GGA-PBE run on Co₂₁Lu₂B₆ (space group Fm3̄m) finished: magnetic moment = 0.75 μB per atom
r²SCAN run on Ga5AlP6 (space group C222), -2.4% biaxial strain in the (001) plane finished: longest distance from Ga to its first shell of neighbours = 2.343 Å, strain normal to the (001) plane = 2.067 %
GGA-PBEsol run on ZrO₂ (space group Pbcn), on the lattice of TiO2 (remark: doubtful) finished: hole mass (harmonic mean over directions) = 1.003 m_e
PET-MAD-S 1.6+D3(BJ) (machine-learned potential) run on YGa₃In₂N₆ (space group P3m1) finished: volume = 13.8 Å³ per atom
GGA-PBEsol run on Al₂GaN₂As (space group P3m1) finished: lowest optical phonon at the zone centre (negative if imaginary) = 68.94 cm⁻¹
HSE06@PBE run on SnZrCa₂O₆ (space group P4/mmm) finished: calculated band gap = 4.54 eV
GGA-PBE run on HfGeZr₂O₈ (space group I4̄2m) finished: formation energy = -3.03 eV per atom
r²SCAN run on Nb4Hf2C3 (space group C2/m) finished: density = 9.553 g/cm³, mean distance to the nearest neighbour = 2.204 Å, lattice constant a = 16.59 Å, lattice constant b = 3.163 Å, lattice constant c = 5.068 Å, β of the conventional cell = 91.28 °